DFT results

We ran PBEsol on Ru randomly substituted for Rh in Rh in Fm-3m (concentration of 12.0 per 100 host sites) and found that its minimum interatomic distance r_min for Ru-Ru pairs is 2.61 Å, its smallest separation between any ruthenium atom and its nearest rhodium neighbour is 2.62 Å and its minimum interatomic distance r_min for Rh-Rh pairs is 2.62 Å.
When Ru randomly substituted for Al in Al3Sc in Pm-3m (2.9 defects per 100 lattice sites, i.e. 4% of the Al sublattice) is calculated with PBEsol, the minimum interatomic distance r_min for Ru-Ru pairs is 3.00 Å, the smallest separation between any ruthenium atom and its nearest scandium neighbour is 2.82 Å, the smallest separation between any ruthenium atom and its nearest aluminum neighbour is 2.68 Å, the minimum interatomic distance r_min for Sc-Sc pairs is 4.00 Å, the smallest separation between any scandium atom and its nearest aluminum neighbour is 2.77 Å and the minimum interatomic distance r_min for Al-Al pairs is 2.68 Å.